[r2SCAN+rVV10] HfMoTe (P4/nmm): D_calc = 10.20 g cm⁻³, atomisation energy per atom = 5.48 eV atom⁻¹, total DOS at the Fermi energy = 0.264 per eV per atom
[r2SCAN+rVV10] ordered BiOI0.5Cl0.5 (P4mm): D_calc = 7.86 g cm⁻³, decomposition energy (negative if stable) = 12 meV/atom, atomisation energy per atom = 3.55 eV atom⁻¹
[r2SCAN+rVV10] AgBiCdSe3 (C2/m): D_calc = 7.74 g cm⁻³, decomposition energy (negative if stable) = 19 meV/atom, atomisation energy per atom = 2.97 eV atom⁻¹
[r2SCAN+rVV10] TaPb (P4/mmm): D_calc = 13.63 g cm⁻³, atomisation energy per atom = 5.59 eV atom⁻¹, total DOS at the Fermi energy = 0.779 per eV per atom
[r2SCAN+rVV10] ScCr2Ga (I4/mmm): D_calc = 5.60 g cm⁻³, atomisation energy per atom = 3.89 eV atom⁻¹
[r2SCAN] ThCu2P2 (Pnma): D_calc = 8.18 g cm⁻³, decomposition energy (negative if stable) = -93 meV/atom, atomisation energy per atom = 5.00 eV atom⁻¹, total DOS at the Fermi energy = 0.09 per eV per atom
[r2SCAN] CaAgSb (P-62m): D_calc = 6.02 g cm⁻³, decomposition energy (negative if stable) = -76 meV/atom, atomisation energy per atom = 3.31 eV atom⁻¹, total DOS at the Fermi energy = 0.00 per eV per atom
[r2SCAN+rVV10] magnesium indium telluride (I-42m): D_calc = 5.17 g cm⁻³, decomposition energy (negative if stable) = -13 meV/atom, atomisation energy per atom = 3.05 eV atom⁻¹ [measured: density = 5.39 g/cm³ (β-Cu2HgI4 type)]